Calculated properties

Crystal  Space group  System  Method  Remark  Result
a single Au adatom on bare rutile TiO2(110)  -  -  rev-vdW-DF2  the same calculation in r2SCAN+rVV10 missed its lab check on barriers; depends on the slab's thickness  hopping diffusion barrier in the easiest direction 0.190 eV
reaction Ir(C2H4)2(Cp)* → Ir(cyclo[CCHCHCHCH])(C2H4)2* + H* on Ir(211) precovered with 7.7 CO per nm²  -  lateral cell area: 1.82 nm²  harmonic transition-state theory on optB88-vdW//rev-vdW-DF2  the same calculation in rev-vdW-DF2 missed its lab check on clean surfaces' barriers; the barrier may be far too high, as the top wasn't joined to the reactant; any barrier to entering the layer is left out; no saddle, as the path falls straight to the products; may be too fast, as any rise to the separated fragments isn't counted  log10 of the reaction probability per collision from the gas (300 °C, if the layer doesn't block it) -2.5
bare Cu(111) surface  -  surface Cu atom (bonded to 9 Cu, and to Nb of the adsorbate; level with the adsorbate-free surface's top heavy atom) beside intact adsorbed NbF5, θ = 1.14 nm⁻²  RPBE ΔSCF on r2SCAN+rVV10 geometries  its lab check passed, but had no case like this  core-level Cu 2p3/2 binding energy (from the Fermi level, calibrated to one measured line) 932.71 eV; core-level Cu 2p3/2 binding-energy shift (relative to the substrate's own line) -0.10 eV
clean monoclinic HfO$_2$(001) slab  -  F atom (bonded to C) of intact adsorbed CHF3, θ = 0.95 nm⁻²  r2SCAN+rVV10  the surface is metastable, as it has a lower form; a bond of the surface opens  bond length F-C 1.31 Å; height above the adsorbate-free surface's top heavy atom 2.7 Å
2H-WS2 (P63/mmc) with F on 6.25% of the S sites (2.3×10²¹ cm⁻³)  -  bulk layered crystal, periodic array of neutral dopants, at the undoped r2SCAN+rVV10 lattice, site symmetry m, no spin-orbit coupling  HSE06 on r2SCAN+rVV10 geometries  not checked against measurements; another form is close in energy, and other methods may prefer it  shift on doping of the lowest level into which the conduction band edge splits (majority spin) -0.159 eV; spectral weight of the lowest level into which the conduction band edge splits (majority spin) 31 %; shift on doping of the second-lowest level into which the conduction band edge splits (majority spin) -0.016 eV; spectral weight of the second-lowest level into which the conduction band edge splits (majority spin) 14 %; shift on doping of the third-lowest level into which the conduction band edge splits (majority spin) 0.125 eV; spectral weight of the third-lowest level into which the conduction band edge splits (majority spin) 20 %
cubic Nb  Im$\bar{3}$m, cubic  Nb-site Ru impurity at the screw dislocation (b = 1/2⟨111⟩), 1/2⟨111⟩ dislocation, line along ⟨111⟩, one defect every 8.5 Å along the dislocation  DFT-PBEsol  -  distance from Ru to its nearest atom (in the bulk) 2.78 Å; Löwdin charge of Ru (in the bulk) 0.14 e
RhCl* → Rh* + Cl* on Rh(100)  -  -  harmonic transition-state theory on rev-vdW-DF2  this method missed its lab check on barriers  log10 of the forward rate constant in s⁻¹ (200 °C) 10.5; log10 of the forward rate constant in s⁻¹ (300 °C) 10.8; log10 of the forward rate constant in s⁻¹ (400 °C) 11.0; log10 of the backward rate constant in s⁻¹ (300 °C, per site at unit coverages) 9.1
otherwise H-covered Si(110)  -  band of the bend of SiH bonded to three Si (the higher in wavenumber of 2 such; one mode per cell) beside the reacting site before the step SiH3CH3(g) → SiH2CH3* + H* (at two bonded surface atoms (bare Si and bare Si)), 1.3 nm² cell  r2SCAN+rVV10  -  harmonic wavenumber 648 cm-1; harmonic wavenumber with D in place of H 484 cm-1
transition state for diffusion of F into the Si/Ti-terminated C54-TiSi2(131) surface  -  axes a < b < c, the most weakly bound atom of an adsorbed layer of 9.5 F atoms/nm² (7 per cell), with the others left on the surface, between its most stable site up to 2.15 Å deep and that 2.15 to 4.3 Å deep  rev-vdW-DF2  the saddle leads to a state with a displaced host atom  height of F above the clean surface's top atoms -3.52 Å; distance from F to the nearest Si 1.81 Å; distance from F to the nearest Ti 2.14 Å; distance from F to the nearest other F of the layer 5.33 Å; Bader charge of F -0.97 e
hexagonal La$_2$O$_3$  -  hydrogen-silicon pair ($\mathrm{H_{i}}$–$\mathrm{Si_{La}}$), charge -2, C1 symmetry, local vibrational mode: the 4th highest of 5, mainly a stretch of O-Si  DFT-r2SCAN  its lab check passed, but had no case like this; the structure may be metastable in r2SCAN  isotope shift of the harmonic wavenumber (³⁰Si in place of ²⁸Si at the defect's Si) -6.9 cm-1; isotope shift of the harmonic wavenumber (¹⁸O in place of ¹⁶O at an O 1.71 Å from the defect's Si) -20.9 cm-1
near-interfacial V_Si center in a Si$_3$N$_4$-on-Si(111) stack  -  4.6 Å into the Si from interface 1, Si coordination 4  TASK  one site in one model; one charge is only metastable; a nearby site is lower; a lower state of another sort isn't counted; the same calculation in HSE06 missed its lab check  transition level above valence band of Si (+2/+1) -0.65 eV; transition level above valence band of Si (+1/0) -0.30 eV
amorphous oxide with a metal composition of In:Ga:Zn = 3:2:1  -  O atom (bonded to 1 In, 1 Ga and 1 Zn; 3.17 Å from the defect) at an O vacancy (charge 0; the missing O was bonded to 1 In, 1 Ga and 1 Zn; nearest metals Zn at 1.5 Å, Ga at 1.7 Å, In at 2.5 Å, In at 3.1 Å and Ga at 3.4 Å)  DFT-r2SCAN  such values missed their lab check; a learned potential made the glass  quadrupole coupling C_Q of ¹⁷O 4.87 MHz; field-gradient asymmetry η 0.85